First-principles data

MnPdAu2 (No. 123) by DFT-r2SCAN -> quadrupole coupling size (Pd) 55.8 MHz, highest NQR line (Pd) 16.7 MHz
GeN4H10F6 (No. 14) by r²SCAN+rVV10 -> shear modulus 17.0 GPa, Young's modulus 42.8 GPa, Poisson ratio 0.26, density 2.59 g/cm³, hydrostatic bulk modulus 28.5 GPa, universal anisotropy index 0.62; vs observed: GeN4H10F6 (phase not stated): density 2.406 g/cm³ (298 K, monoclinic)
La(SeO3)Cl (No. 62) by DFT-r2SCAN -> mean Bader basin volume (La) 19.3 Å³, mean Bader basin volume (Se) 17.4 Å³, mean Bader basin volume (Cl) 36.9 Å³, mean Bader basin volume (O) 17.6 Å³
Mn3CP (Cmcm) by DFT-r2SCAN -> largest spin moment within a sphere 2.58 μB, best other order less best altermagnet -77 meV per magnetic atom